When n-type conduction in Zn3GaRhO6 (zinc gallium rhodium oxide) (R3m, no. 160) is calculated with r²SCAN + SOC (remark: The undoped crystal's own electrons and holes change the coefficient by 10 μV/K or more up to 10¹⁸ per cm³ at 900 K, and the second set's often at heavier doping and lower temperature too. Those values hang on the gap, and on giving electrons and holes the same relaxation time. r2SCAN usually makes a gap too narrow. HSE06 gives these bands a gap of 2.30 eV), the Seebeck coefficient at 900 K (doping 1e+18 per cm³) is -436 μV/K, the Seebeck coefficient at 900 K (doping 1e+19 per cm³) is -302 μV/K and the Seebeck coefficient at 900 K (doping 1e+20 per cm³) is -128 μV/K.
When YBiO4 (yttrium bismuth oxide) (P2/c, no. 13) (T = 300 K) is calculated with r²SCAN, the frequency below which heat is carried (50%) is 62 cm-1 and the frequency below which heat is carried (90%) is 301 cm-1.
When Ni2SbTe2 (P6_3/mmc, no. 194) is calculated with r²SCAN+rVV10, the mean on site force constant (Ni) is 129 N/m, the mean on site force constant (Sb) is 134 N/m and the mean on site force constant (Te) is 112 N/m.
When n-type conduction in Ge3TeSe2 (P2_1/m, no. 11) is calculated with HSE06 + SOC, the Seebeck coefficient at 900 K (doping 1e+18 per cm³) is -182 μV/K, the Seebeck coefficient at 900 K (doping 1e+19 per cm³) is -298 μV/K, the Seebeck coefficient at 900 K (doping 1e+20 per cm³) is -206 μV/K and the Seebeck coefficient at 900 K (doping 1e+21 per cm³) is -110 μV/K.
We ran r²SCAN+rVV10 on CrPSe3S (C2/m, no. 12) and found that its highest phonon frequency is 509 cm-1, its highest longitudinal phonon frequency at gamma is 504 cm-1, its mean phonon frequency is 216 cm-1, its Debye temperature of the mean phonon frequency is 415 K, its widest phonon gap is 97 cm-1 and its zero point energy is 40.2 meV/atom.
When Cu(BF4)F (C2/c) is calculated with r²SCAN and HSE06, the electronic permittivity is 1.96, the ionic permittivity is 2.10, the refractive index is 1.40, the birefringence is 0.070, the reflectance below the gap is 0.028 and the electronic polarisability is 4.95 Å³ per formula unit.
We ran r²SCAN+U on low-temperature tetragonal Pr2NiO4 (T = 300 K) and found that its lattice thermal conductivity within one 100 nm grain (a) is 2.8 W/(m K), its lattice thermal conductivity within one 100 nm grain (b) is 2.8 W/(m K) and its lattice thermal conductivity within one 100 nm grain (c) is 2.9 W/(m K).
We ran r²SCAN on YIn(PO4)2 (I-4m2) (remark: signs depend on the cell's orientation) and found that its piezoelectric stress coefficient (e15) is 0.21 C/m² and its piezoelectric stress coefficient (e31) is 0.05 C/m².
When n-type conduction in Ca4SnSe5 (calcium tin selenide) (C2/m, no. 12) is calculated with r²SCAN + SOC, the Seebeck coefficient at 300 K (doping 1e+18 per cm³) is -497 μV/K, the Seebeck coefficient at 300 K (doping 1e+19 per cm³) is -304 μV/K, the Seebeck coefficient at 300 K (doping 1e+20 per cm³) is -133 μV/K and the Seebeck coefficient at 300 K (doping 1e+21 per cm³) is -33 μV/K.
We ran r²SCAN on NdNiP (neodymium nickel phosphide) (P6_3/mmc, no. 194) and found that its plasma energy is 3.1 eV, its root mean square Fermi speed is 0.32 ×10⁶ m/s, its states of both spins at Fermi level is 0.69 per eV per atom, its electron phonon coupling lambda is 0.42, its transport electron phonon coupling is 0.45 and its phonon energy below which half of the transport coupling lies is 16 meV.
When Co2AlSi2 (P-3m1) is calculated with r²SCAN, the mean phonon frequency (Co) is 240 cm-1, the mean phonon frequency (Al) is 328 cm-1 and the mean phonon frequency (Si) is 309 cm-1.
We ran r²SCAN on Sr2InRuO6 (strontium indium ruthenium oxide) (P2_1/c, no. 14) and found that its rms displacement along one axis at 0 K (Sr) is 0.041 Å, its rms displacement along one axis at 0 K (In) is 0.031 Å, its rms displacement along one axis at 0 K (Ru) is 0.029 Å and its rms displacement along one axis at 0 K (O) is 0.059 Å.
We ran r²SCAN on SrMgNiH4 (strontium magnesium nickel hydride) (P2_13, no. 198) and found that its highest polar longitudinal frequency is 1603 cm-1.
We ran r²SCAN + SOC on n-type conduction in Cs2SiF6 (Fm-3m, no. 225) and found that its Seebeck coefficient at 900 K (doping 1e+18 per cm³) is -554 μV/K, its Seebeck coefficient at 900 K (doping 1e+19 per cm³) is -357 μV/K and its Seebeck coefficient at 900 K (doping 1e+20 per cm³) is -172 μV/K.
We ran r²SCAN + SOC on electrons in PrCuPb (P63/mmc) (remark: The undoped crystal's own electrons and holes change the coefficient by 10 μV/K or more up to 10²¹ per cm³ at 300 K, up to 10²¹ at 600 K and up to 10²¹ at 900 K, and the second set's often at heavier doping and lower temperature too. Those values hang on the overlap, and on giving electrons and holes the same relaxation time. r2SCAN can close a real gap. In the DFT code and without spin-orbit coupling, HSE06 gives these bands no gap) and found that its Seebeck coefficient at 600 K (doping 1e+18 per cm³) is -16 μV/K, its Seebeck coefficient at 600 K (doping 1e+19 per cm³) is -16 μV/K, its Seebeck coefficient at 600 K (doping 1e+20 per cm³) is -16 μV/K and its Seebeck coefficient at 600 K (doping 1e+21 per cm³) is -20 μV/K.
When KLaSiS4 (P2_1, no. 4) (T = 300 K) is calculated with r²SCAN+rVV10, the lattice thermal conductivity is 0.77 W/(m K), the isotopically pure lattice thermal conductivity is 0.79 W/(m K), the lattice thermal conductivity in 100 nm grains is 0.66 W/(m K), the lattice thermal diffusivity is 0.53 mm²/s, the isochoric heat capacity is 1.45 MJ/(m³ K) and the heat capacity weighted anharmonic linewidth percent of frequency is 3.9.